{"formula": "alpha-quartz GeO2", "sg": "P3221", "case": "(0001) surface, 5.8 Å film", "xc": "LDA", "remark": "doubtful: it includes the strain energy of another functional's geometry", "surface energy [J/m²]": 1.88}
{"formula": "Cu4Pt(001) surface", "sg": "Immm, #71", "case": "6.6 Å slab", "xc": "r2SCAN", "remark": "doubtful: it includes the strain energy of another functional's geometry", "surface energy [J/m²]": 1.91}
{"formula": "WTaO4(110) surface", "sg": "I4_1md, #109", "case": "9.8 Å slab", "xc": "r2SCAN", "remark": "doubtful: it includes the strain energy of another functional's geometry", "surface energy [J/m²]": 1.45}
{"formula": "Co", "sg": "Fm-3m", "case": "(111) surface, 16.0 Å film", "xc": "PBEsol", "surface energy [J/m²]": 2.48, "experimental value": "Co (Fm-3m): mean surface energy 2.282 J/m² (high temperature, near melting point)"}
{"formula": "TiWO4(100) surface", "sg": "Pmma, #51", "case": "7.9 Å slab", "xc": "r2SCAN", "surface energy [J/m²]": 1.03}
{"formula": "rutile-type PdF2", "sg": "P42/mnm", "case": "(100) surface, 12.0 Å film", "xc": "vdW-DF-cx", "remark": "doubtful: it includes the strain energy of another functional's geometry", "surface energy [J/m²]": 0.66}
{"formula": "B2 ZnCu(110) surface", "case": "10.3 Å slab", "xc": "PBE+D3(BJ)", "remark": "doubtful: it includes the strain energy of another functional's geometry", "surface energy [J/m²]": 1.82}
{"formula": "NbYO4(001) surface", "sg": "P2/c, #13", "case": "8.0 Å slab", "xc": "SevenNet-l3i5 (machine-learned potential)", "surface energy [J/m²]": 0.78}